DFT results

Compound & Case & Method & Remark & log₁₀ of the Mo(110)-to-H-terminated SiC uptake rate ratio at 150 °C & log₁₀ of the Mo(110)-to-H-terminated SiC uptake rate ratio at 250 °C & log₁₀ of the Mo(110)-to-H-terminated SiC uptake rate ratio at 350 °C \\
\hline
bare Mo(110) versus 4H-SiC(0001), with one H on each top Si atom & initial uptake of bis(ethylbenzene)molybdenum with no inhibitor, under 10 Pa of precursor & transition-state theory on r2SCAN+rVV10 (no better than guessing on published processes) & this method missed its lab check on sticking probabilities; first steps on ideal surfaces, not a film's selectivity; this approach missed its lab check on selectivity; uptake on H-terminated SiC may be too low; uptake on Mo(110) may be too high & 23.0 & 19.5 & 17.1 \\